Computed values

formula & symmetry & case & functional & result \\
\hline
NpNi₂Si₂ & #139 & (110) biaxial strain, ε = +1.5% & AM05 & N(E) within ~0.4 eV of EF 2.156 states/eV per atom; DOS spin polarization near EF 24.32 %; maximum local spin moment 3.315 Bohr magnetons \\
PbSi₅ & #42 & - & DFT (r2SCAN) & N(E) within ~0.4 eV of EF 0.093 states/eV per atom \\
Ti6C3N2 & C2/m & -3% biaxial strain in the (010) plane, other dimensions held & DFT-PBEsol & N(E) within ~0.4 eV of EF 0.332 states/eV per atom; ΔE vs. the undeformed cell 36.97 meV per atom; avg. in-plane stress (+ = tension) -19.82 GPa \\
ordered NbCoGe₀.₅Si₀.₅ & #26 & at 12 GPa & DFT (r2SCAN) & N(E) within ~0.4 eV of EF 0.462 states/eV per atom \\
TaW3S5Te3 & P3m1 & - & rev-vdW-DF2 & N(E) within ~0.4 eV of EF 0.238 states/eV per atom \\
CoNi₄Ru₂Al₄ & #156 & - & AM05 & N(E) within ~0.4 eV of EF 0.968 states/eV per atom; DOS spin polarization near EF -5.69 %; maximum local spin moment 0.190 Bohr magnetons \\
Mo₆Ni₇ & #166 & uniaxial ε_[11̄00] = +3%, ε⊥ = 0 & DFT-PBEsol & N(E) within ~0.4 eV of EF 1.229 states/eV per atom; ΔE vs. the undeformed cell 12.70 meV per atom; applied uniaxial stress (σ > 0 for tension) 10.88 GPa \\
ScRhGa & #62 & cell parameters taken from ScRhSi & hybrid DFT (HSE06) & N(E) within ~0.4 eV of EF 0.484 states/eV per atom \\
Mn4Pd8MgInBi2 & C2/m & - & hybrid DFT (HSE06) & N(E) within ~0.4 eV of EF 0.275 states/eV per atom; DOS spin polarization near EF -8.69 %; maximum local spin moment 4.533 Bohr magnetons \\
Ca2Cu6P5 & I4/mmm & -0.8% biaxial strain in the (001) plane & DFT (r2SCAN) & N(E) within ~0.4 eV of EF 0.190 states/eV per atom; ΔE vs. the undeformed cell 1.278 meV per atom; avg. in-plane stress (+ = tension) -1.457 GPa \\
Ni₂Cu₄SnSb₇ & #6 & - & mBEEF & N(E) within ~0.4 eV of EF 0.415 states/eV per atom \\
Ti4CoCu8Al3 & P4/mmm & - & DFT-PBEsol & N(E) within ~0.4 eV of EF 0.773 states/eV per atom; DOS spin polarization near EF -9.94 %; maximum local spin moment 1.279 Bohr magnetons \\
Ni2InSn3 & Pn-3m & - & r²SCAN+rVV10 & N(E) within ~0.4 eV of EF 0.326 states/eV per atom \\
TlCoF₃ & #123 & - & optB86b-vdW & N(E) within ~0.4 eV of EF 0.721 states/eV per atom; maximum local spin moment 2.650 Bohr magnetons \\
Fe6PtPd & Cm & - & DFT-PBEsol & N(E) within ~0.4 eV of EF 1.195 states/eV per atom; DOS spin polarization near EF -36.25 %; maximum local spin moment 2.680 Bohr magnetons \\
Y₂Zn₁₇ & #166 & (0001) biaxial strain, ε = +1.2% & DFT-PBEsol & N(E) within ~0.4 eV of EF 0.245 states/eV per atom; ΔE vs. the undeformed cell 2.308 meV per atom; avg. in-plane stress (+ = tension) 2.539 GPa \\